Computed values

| crystal | symmetry | case | method | remark | result |
|---|---|---|---|---|---|
| LaNbMnGe2 | I-4m2 | (100) surface, 8.1 Å film | rev-vdW-DF2 | - | near-Fermi-level density of states (DOS, window half-width ≈ 0.2 eV) 0.817 states/eV per atom; electron spin polarization in an energy window around E_F 4.21 %; largest local spin magnetic moment μ_spin 3.002 μB |
| tetragonal Cl4Cs2I2Te (101) surface | I4/mmm, tetragonal | 12.5 Å slab | optPBE-vdW | - | electron affinity 3.81 eV |
| monoclinic Cu2GeO3 | Cc, monoclinic | - | r²SCAN | - | mean atomic volume 12.4 A^3/atom |
| Ta4IrRhNi16 | P-1 | - | GGA-PBEsol | - | Voigt–Reuss–Hill shear modulus 94.52 GPa; Hill-averaged Young's modulus 251.3 GPa; max. Γ phonon freq. (computed cell) 271.2 cm-1; mixing energy relative to Ta2RhNi8 and Ta2IrNi8 in the C2/m structure -0.216 meV per atom; Poisson's ratio (Voigt–Reuss–Hill average) 0.329; speed of sound (longitudinal, polycrystalline) 5.463 km s⁻¹ |
| monoclinic Pt3S2Se2Te2 | C2/m, monoclinic | - | BEEF-vdW | - | near-Fermi-level density of states (DOS, window half-width ≈ 0.2 eV) 0.246 states/eV per atom |
| YPd2Zn4 | P42/mnm | - | r2SCAN+D3(BJ)-ATM | - | computed band gap E_g 0.00 eV |
| monoclinic InLiO8W2 | C2/c, monoclinic | V_O^{0} (site 2 of 4), 48-atom supercell | HSE06 | - | computed largest eigenvalue gap in the neighborhood of the Fermi level 2.913 eV; computed energy of the lowest unoccupied state relative to the highest occupied state 2.913 eV |
| L21 AlCo2Fe | - | Pt_Co, on 1 of 16 sublattice sites | HSE06 | - | cell spin magnetic moment 41.06 μB; largest local spin magnetic moment μ_spin 3.222 μB |
| orthorhombic Al4Pd5Pt7 | Amm2, orthorhombic | - | TM | - | mean atomic volume 14.5 A^3/atom |
| tetragonal P2Pd7Sc | I4/mmm, tetragonal | V_Pd^{0} (4-fold site), 30 atoms per supercell, pure elements as reference | GGA-PBEsol | - | defect formation enthalpy ΔH_f 1.19 eV |
| rhombohedral CGeSi6 (11-20) surface | R3m, rhombohedral | 9.2 Å slab | HSE06 | doubtful | electron affinity 4.90 eV |
| orthorhombic AsGa4InP4 | Imm2, orthorhombic | Mg_Ga (site 3 of 4), on 1 of 12 sublattice sites | GGA-PBEsol | - | substitution energy 0.60 eV |
| hexagonal CNbRuZr | P-6m2, hexagonal | Ti_Nb, on 1 of 8 sublattice sites | r2SCAN+SOC | - | near-Fermi-level density of states (DOS, window half-width ≈ 0.4 eV) 0.581 states/eV per atom |
| trigonal LaMgRu | P31m, trigonal | H_i^{0}, 27-atom supercell | r²SCAN | - | near-Fermi-level density of states (DOS, window half-width ≈ 0.4 eV) 0.505 states/eV per atom |
| tetragonal Al4CoIr2Ni | P4/mmm, tetragonal | Fe_Ni, on 1 of 4 sublattice sites | PBEsol+DMFT | - | maximum long-time d-shell magnetic moment in the paramagnetic phase 0.466 μB; maximum equal-time d-shell moment 1.632 μB |
| Mg3Y3PdCuGa | P3 | neutral Y interstitial, 27-atom cell, from the pure elements | HSE06 | doubtful: it includes the strain energy of another functional's geometry | defect formation enthalpy ΔH_f 3.51 eV |